| formula | symmetry | case | functional | remark | result |
|---|---|---|---|---|---|
| P42/nmc HfO2 containing 6.25 cation% Y, 6.25 cation% Gd and compensating vacancies on 3.12% of O sites | - | relaxed lattice parameters and positions (zero stress), one Hf28Y2Gd2O62 SQS, no configurational averaging | r2SCAN+rVV10 | the tetragonal cell is distorted, and is tetragonal only on average | crystallographic density 10.046 g/cc; effective polar phonon wavenumber 245 cm⁻¹ |
| Si2 W1 | I4/mmm, #139 | random distribution of tungsten vacancies, 12.2 defects per 100 lattice sites, i.e. 37% of the W sublattice | DFT (PBEsol) | many defects may have changed form on relaxing; a cell changed shape, which a film might not allow | volumetric mass density 7.42 g/cc; volume dilatation referred to a perfect lattice of as many sites (uncertain by no less than 0.5 percentage points) -3.4 % |